Computed values

According to DFT (r2SCAN), Ru at the Σ17 (410)[001] symmetric tilt grain boundary in fcc Cu (substituting for Cu, 1.26 solute atoms per nm²) (remark: the functionals differ on the solute's moment) has a magnetic moment of the Ru solute of 1.36 Bohr magnetons. At the HSE06 ΔSCF on r²SCAN+rVV10 geometries level, an N atom (in C16H41HfN4; bonded to 2 C and Hf; N-C 1.45 to 1.46 Å, N-Hf 2.03 Å; one of 2 alike) of reacted Hf(NEt2)4 (turned into C16H41HfN4 (with H from the slab, on O)) on silanol-terminated SiO$_{2}$ (α-cristobalite, (101) face) with 4.9 single ≡Si–OH sites per nm² (adsorbed at a surface density of 0.61 × 10¹⁴ per cm²) (remark: not checked against measurements; other products may be lower) shows a ΔBE N 1s vs. TDEAH(g), N bonded to 2 C and Hf of -0.19 eV. At the LAK on r²SCAN geometries level, an O atom (bonded to 2 In and 1 Zn at 1.96 to 2.15 Å) in amorphous mixed oxide of indium, gallium and zinc in the atomic proportions 2:3:1 (pristine structure from quench run 3) (remark: such values missed their lab check; a learned potential made the glass; the sign means little, as η is near 1) shows a C_Q (e²qQ/h) of ¹⁷O of -2.55 MHz. At the PBEsol on HSE06 geometries level, a complex of a niobium dopant on a zirconium site and a magnesium dopant on a zirconium site in monoclinic zirconia (P2$_{1}$/c, no. 14) (charge -2, spin 1/2, about C1 symmetry, nucleus: O with 3 Zr at 2.13 to 2.27 Å and 1 Nb at 2.19 Å, 2.19 Å from the atom with the most spin) shows an isotropic ¹⁷O HFCC of 1.30 MHz, an anisotropic ¹⁷O hyperfine coupling constant b (A∥ = a + 2b) of -2.98 MHz and a spin density integrated over the atom's Voronoi cell of 0.031 electrons. At the harmonic transition-state theory on r²SCAN+rVV10//rev-vdW-DF2 level, the decomposition of chemisorbed or physisorbed Hf(NH2)F3 to surface-bound Hf(NH)F3 and H on Hf/N-terminated HfN(100) (remark: the same calculation in rev-vdW-DF2 missed its lab check on barriers; the barrier may be too low, as DFT didn't follow the whole path) shows a log10 k$_{fwd}$ (s⁻¹) at 200 °C of 5.0, a log10 k$_{fwd}$ (s⁻¹) at 300 °C of 6.5, a log10 k$_{fwd}$ (s⁻¹) at 400 °C of 7.5 and a log10 of the backward rate constant in site⁻¹ s⁻¹ at 300 °C and unit coverages of -0.6. At the rev-vdW-DF2 level, dissociation of adsorbed Si$_{2}$Cl$_{6}$ into 2 SiCl$_{3}$* on Co/Si-terminated CoSi(100) precovered with 3.4 CO nm⁻² (supercell area of 1.17 nm²) (remark: this method missed its lab check on clean surfaces' barriers; only an estimate, as no saddle converged) shows an activation barrier relative to the adsorbed reactant of 0.84 eV and a difference in gas-referenced transition-state energy between the covered and clean surfaces (covered − clean) of 1.23 eV. At the RPBE on rescaled r²SCAN geometries level, an excess fluorine atom in a-W$_{4}$N (one cell, highest saddle on the easiest endless route, nearby W at 2.03, 2.11, 2.12, 2.58 Å, excluding ZPE) (remark: not checked against measurements; a cell of the glass isn't fully settled; the settled glass's own saddles weren't calculated, which makes the barrier unsure; for H in metallic glasses such barriers are mostly above the measured ones; a learned potential made the glass) shows an E$_{a}$ for permeation from F$_{2}$(g) per atom of 0.44 eV and an activation energy for diffusion Q$_{d}$ of 2.40 eV. At the RPBE level, Ge at the Σ9 (221)[1-10] symmetric tilt grain boundary in fcc Rh (one solute atom per 0.87 nm²) (remark: only its sign in r2SCAN was checked against measurements) shows a solute-induced change in the work of separation per solute atom in the Rice-Wang model, lowest-energy site on either fracture surface (negative = embrittling) of -0.86 eV. According to ωB97X-D3(BJ), the SiH$_{3}$I + BH$_{3}$ → SiH$_{4}$ + BH$_{2}$I ligand-exchange transition state in the gas phase (singlet PES) has an unsigned imaginary frequency ν$_{i}$ of 317 cm⁻¹, a length of the extra silicon-boron bond connecting the two reaction partners of 2.39 Å, a Mayer bond order (MBO) of the additional Si–B bond linking the reactants of 0.28 and a sum of Hirshfeld charges on the atoms of the first reactant of 0.17 e. According to HSE06 (partly with r²SCAN force constants) + T-matrix and Boltzmann transport, selenium on a lattice site in cubic diamond (carbon) (charge state +1, 1 unpaired electron, free-carrier scattering neglected, defect concentration 1 × 10²⁰ cm⁻³) (remark: the same calculation in r2SCAN missed its lab check on dopants that give free carriers; leaves out scattering by the defect's spin or reorientation; from a small supercell, whose images affect the defect strongly) has a κ$_{L}$ (300 K, boundary MFP 20 nm) of 59.0 W m-1 K-1, a κ$_{L}$ (300 K, boundary MFP 100 nm) of 139 W m-1 K-1 and a κ$_{L}$ (300 K, boundary MFP 1000 nm) of 222 W m-1 K-1. At the hybrid DFT (HSE06) level, a near-interface V_O–H defect in the m-HfO$_{2}$(001)/a-SiO$_{2}$ stack (d$_{int}$ = 0.6 Å (in a-SiO$_{2}$, from interface #1)) (remark: one site in one model; a metastable level; the passivant doesn't stay bonded at the defect; a nearby site is lower; a lower state of another sort isn't counted; includes a wider rearrangement of the stack; this method missed its lab check) shows an E$_{t}$ − E$_{V}$ (+3/+2, m-HfO$_{2}$) of 4.18 eV. At the DFT (r2SCAN) level, polar o-Hf$_{0.5}$Zr$_{0.5}$O$_{2}$ co-doped on the cation sublattice with Sc (12.5%) and Mo (6.25%) (zero external stress, one Hf$_{13}$Zr$_{13}$Sc$_{4}$Mo$_{2}$O$_{64}$ SQS supercell, one domain, index 1 for the long axis and 3 for the polar axis, pointing along P relative to fluorite) (remark: not checked against measurements) shows a piezoelectric stress constant e33 of -1.80 C m⁻², a piezoelectric stress constant e31 of -2.84 C m⁻², a piezoelectric stress constant e32 of -1.99 C m⁻², a piezoelectric stress constant e15 of -0.50 C m⁻² and a piezoelectric stress constant e24 of 0.57 C m⁻². According to LAK on r²SCAN geometries, an O atom (bonded to 3 Ga; 3.18 Å from the defect) at interstitial H (charge -1; as a hydroxyl; nearest metals Ga at 2.5 Å, Ga at 2.5 Å, Ga at 2.7 Å, Ga at 3.2 Å and Ga at 3.2 Å) in a-Ga$_{2}$O$_{3}$ (remark: such values missed their lab check; a learned potential made the glass; metals trap two of the electrons) has a C_Q (e²qQ/h) of ¹⁷O of 4.50 MHz. At the r²SCAN+rVV10 level, the reaction Si-H + HCl → Si-Cl + H2 of one molecule with one Si-H bond in silicon-rich amorphous SiN:H containing 13 at.% hydrogen (modeled as Si$_{52}$N$_{56}$H$_{16}$) (at one 1.48 Å bond picked as typical, with the attacked Si bonded to 1 H, 2 N and 1 Si, and the leaving H to 1 Si, in the product) (remark: the glass is a bond-switching model) shows a q$_{Bader}$(attacked Si) of 2.05 e and a Bader charge on the Cl atom of the molecule of -0.76 e. At the RPBE//r²SCAN+rVV10 level, the reaction 1/2 F2(g) → F(surface) on initially bare Ag(111), after adsorbing 4.6 F per nm² (0.86 nm² cell) (remark: r2SCAN+rVV10 missed its lab check) shows a mean reaction energy between zero coverage and this coverage of -2.21 eV and a mean energy change of the reaction on going from 3.5 nm⁻² to this coverage of -2.15 eV. At the r²SCAN molecular dynamics level, a PKA on the O sublattice of IGZO (InGaZnO$_{4}$) (layered, Ga/Zn-ordered structure, axes b < a < c, bonded to 3 In and 1 Zn, 182-atom cell at 0 K, kicked along [0.54 -0.85 1], 38° from pointing at a bonded neighbour, on a line that passes 0.7 Å from the O atom 4.7 Å ahead) (remark: may be off, as a trajectory didn't conserve energy well) shows a maximum excursion d$_{max}$ of the primary knock-on atom (PKA) following a recoil of 18.8 eV of 3.91 Å. According to binary-encounter-Bethe (BEB) theory on G0W0 levels//ωB97X-D3(BJ), gaseous InMe2(iPr) (name: isopropyldimethylindium) (remark: not checked against measurements) has a total electron-impact ionization cross section at 10 eV of 0.413 Å², a total electron-impact ionization cross section at 12 eV of 1.12 Å², a total electron-impact ionization cross section at 15 eV of 3.34 Å², a total electron-impact ionization cross section at 20 eV of 8.03 Å², a total electron-impact ionization cross section at 30 eV of 14.6 Å² and a total electron-impact ionization cross section at 50 eV of 19.7 Å². At the DFT (LDA) level, antipolar orthorhombic (Pbca) ZrO$_{2}$ co-doped with 6.25 cat.% Ge and 6.25 cat.% Ce (no applied stress, one SQS realization with cell contents Zr$_{28}$Ge$_{2}$Ce$_{2}$O$_{64}$) (remark: not checked against measurements) shows an energy relative to the polar orthorhombic Pca2_1 phase of 6.8 meV per formula unit. According to r²SCAN+rVV10, initially bare NbN(100) with 2.6 N per nm² removed and 3 F put in place of each (0.78 nm² supercell) has a back bonds broken per computational cell of 0. According to DFT (PBEsol), H on O's site in alpha-Al2O3 (R-3c) (charge -2, 1 unpaired electron, H relaxed off the site, like an interstitial beside a vacancy) has an interatomic distance between H and the 4th nearest of the aluminum atoms neighboring it or its starting position of 3.00 Å and a stretching constant k(H–Al) for the 4th nearest Al among atoms neighboring H or its starting site of 0.2 eV/Å². According to optB86b-vdW on r²SCAN geometries, germanium diffusion by exchange with a vacancy in dimolybdenum carbide (Mo$_{2}$C) (Pbcn, no. 60) (on the Mo site, paired with a V_Mo, axes a < c < b) (remark: not checked against measurements) has a binding energy of the solute–vacancy pair (positive values mean binding) of 1.10 eV. According to DFT (r2SCAN), GaSb (F-43m) (in tension along [100], other stresses relaxed) has a dilatation at 30% applied strain in tension of 15.3 % and a dilatation at 32.5% applied strain in tension of 14.7 %. According to RPBE//r²SCAN+rVV10, the reaction Sc(en)* + 3 F* → Sc vacancy + ScF3(en)(g) (en = ethylenediamine) at a top Sc atom (originally bonded to 5 F) on ScF$_{3}$(100) at its fivefold site (1.62 nm² supercell) (remark: not checked against measurements; includes a rearrangement of the surface; the vacancy's form may be peculiar to r2SCAN+rVV10) has an energy change on desorption of the etch product of 4.19 eV. At the DFT (PBEsol) level, F interstitial in a stack of monoclinic HfO$_{2}$(010) between two TiN(001) electrodes with 3.7 more O per nm² (at a depth of 2.3 Å into the electrode from interface 1, 9.4×10¹³ cm⁻²) (remark: one site in one model; the defect moves or rebonds away from this site; another form of the defect shifts it differently; only its sign was checked against measurements) shows an electron barrier shift (positive for an increase in effective work function) of -0.23 eV.